r²SCAN+rVV10, against HSE06's band edges run on Ge2TeSe (Pm), Zn interstitial finished: defect donor level below the conduction band edge = 0.08 eV, depth of the defect's deepest level from the nearer band edge = 0.08 eV
r²SCAN, against HSE06's band edges run on Zr3N4 (Pnma), Pb on Zr's site finished: defect donor level below the conduction band edge = 1.77 eV, acceptor level above the VBM = 1.66 eV, depth of the defect's deepest level from the nearer band edge = 0.33 eV
r²SCAN+rVV10, against HSE06's band edges run on Mg3HgTe4 (P-43m), Se interstitial finished: defect donor level below the conduction band edge = 1.56 eV, depth of the defect's deepest level from the nearer band edge = 0.43 eV
r²SCAN, against HSE06's band edges run on CdZn3Se4 (P-43m), Cl interstitial finished: defect donor level below the conduction band edge = 0.79 eV, acceptor level above the VBM = 1.31 eV, depth of the defect's deepest level from the nearer band edge = 0.79 eV
r²SCAN, against HSE06's band edges run on Ag2HgSiTe4 (I-42m), H interstitial finished: defect donor level below the conduction band edge = 0.13 eV, depth of the defect's deepest level from the nearer band edge = 0.13 eV, acceptor level above the VBM = 0.51 eV, formation energy of interstitial H⁺ with the Fermi level at the valence band maximum = 1.08 eV
r²SCAN, against HSE06's band edges run on GeSiS4 (I-4), Al-for-Si substitution finished: defect donor level below the conduction band edge = 2.88 eV, acceptor level above the VBM = 0.86 eV, depth of the defect's deepest level from the nearer band edge = 0.86 eV
r²SCAN, against HSE06's band edges run on GeSiO4 (P3_121), vanadium-for-Ge substitution finished: defect donor level below the conduction band edge = 3.09 eV, acceptor level above the VBM = 5.08 eV, depth of the defect's deepest level from the nearer band edge = 3.09 eV
r²SCAN, against HSE06's band edges run on enstatite (magnesium metasilicate), Cr-for-Si substitution finished: defect donor level below the conduction band edge = 4.86 eV, acceptor level above the VBM = 4.29 eV, depth of the defect's deepest level from the nearer band edge = 2.48 eV
r²SCAN, against HSE06's band edges run on Cu2HgGeSe2S2 (C2), N interstitial finished: defect donor level below the conduction band edge = 0.37 eV, depth of the defect's deepest level from the nearer band edge = 0.37 eV
r²SCAN+rVV10, against HSE06's band edges run on alpha-gallium telluride, Co interstitial finished: defect donor level below the conduction band edge = 1.18 eV, acceptor level above the VBM = 1.00 eV, depth of the defect's deepest level from the nearer band edge = 0.68 eV
a hydrogen-like model (on r²SCAN+rVV10's band mass) run on stannite-type Cu2CdGeTe4, Ga interstitial (remark: a hydrogen-like estimate) finished: defect donor level below the conduction band edge = 0.02 eV, depth of the defect's deepest level from the nearer band edge = 0.02 eV
r²SCAN, against HSE06's band edges run on tetragonal silicon disulfide, N-for-Si substitution finished: defect donor level below the conduction band edge = 3.00 eV, acceptor level above the VBM = 2.07 eV, depth of the defect's deepest level from the nearer band edge = 2.07 eV
r²SCAN, against HSE06's band edges run on Sr2Ti3O8 (C2/m), Y-for-Ti substitution finished: defect donor level below the conduction band edge = 3.46 eV, acceptor level above the VBM = 1.05 eV, depth of the defect's deepest level from the nearer band edge = 1.05 eV
r²SCAN+rVV10, against HSE06's band edges run on MgZnSn2As4 (I-4), Ir on Sn's site finished: defect donor level below the conduction band edge = 0.54 eV, acceptor level above the VBM = 0.78 eV, depth of the defect's deepest level from the nearer band edge = 0.44 eV, defect luminescence band maximum = 0.39 eV, classical capture barrier = 0.26 eV
r²SCAN, against HSE06's band edges run on barium germanate (P2_12_12_1), Ni interstitial finished: defect donor level below the conduction band edge = 1.27 eV, depth of the defect's deepest level from the nearer band edge = 2.52 eV
r²SCAN, against HSE06's band edges run on Zn4Se3S (R3m), Fe interstitial finished: defect donor level below the conduction band edge = 0.15 eV, depth of the defect's deepest level from the nearer band edge = 0.66 eV
r²SCAN, against HSE06's band edges run on Li2BaSe2 (I4/mmm), H interstitial finished: defect donor level below the conduction band edge = 1.00 eV, depth of the defect's deepest level from the nearer band edge = 1.00 eV, acceptor level above the VBM = 1.59 eV, formation energy of interstitial H⁺ with the Fermi level at the valence band maximum = 0.45 eV
r²SCAN, against HSE06's band edges run on scandium(III) sulfide (Fddd), Pd-for-Sc substitution finished: defect donor level below the conduction band edge = 1.10 eV, acceptor level above the VBM = 1.40 eV, depth of the defect's deepest level from the nearer band edge = 0.89 eV
a hydrogen-like model (on r²SCAN+rVV10's band mass) run on In2SbAs (P-4m2), interstitial Na (remark: a hydrogen-like estimate) finished: defect donor level below the conduction band edge = 0.00 eV, depth of the defect's deepest level from the nearer band edge = 0.00 eV
a hydrogen-like model (on r²SCAN's band mass) run on tetragonal palladium sulfide, Ag interstitial (remark: a hydrogen-like estimate) finished: defect donor level below the conduction band edge = 0.02 eV, depth of the defect's deepest level from the nearer band edge = 0.02 eV
r²SCAN, against HSE06's band edges run on Sr2PtTiO6 (I4/m), interstitial Zn finished: defect donor level below the conduction band edge = 0.24 eV, depth of the defect's deepest level from the nearer band edge = 0.24 eV
r²SCAN, against HSE06's band edges run on gamma-bismuth tungstate, vanadium-for-W substitution finished: defect donor level below the conduction band edge = 2.46 eV, acceptor level above the VBM = 0.89 eV, depth of the defect's deepest level from the nearer band edge = 0.89 eV
r²SCAN, against HSE06's band edges run on Ge3SiO8 (P3_221), Cu interstitial finished: defect donor level below the conduction band edge = 0.86 eV, depth of the defect's deepest level from the nearer band edge = 1.74 eV
r²SCAN, against HSE06's band edges run on Cu2HgIn2S5 (Cm), Ir on Hg's site finished: defect donor level below the conduction band edge = 0.14 eV, depth of the defect's deepest level from the nearer band edge = 0.24 eV, defect luminescence band maximum = 0.37 eV, classical capture barrier = 0.25 eV